Computed values

Within r2SCAN meta-GGA, the (010) SrPtCuAl5 surface (Imm2) (10.9 Å film) is found to have a work function of 3.94 eV.
the (110) Ni3AgAl4 surface (P4/mmm) (10.2 Å film) was studied in v2-sregTM, where its work function equals 4.70 eV.
the (11-20) Zr4Sb2AsP surface (P-3m1) (7.7 Å film) was studied in SOGGA, where its work function equals 3.97 eV.
Within HSE06 hybrid DFT, the (001) Ta3Mo surface (Pmma) (9.2 Å film) is found to have a work function of 5.02 eV.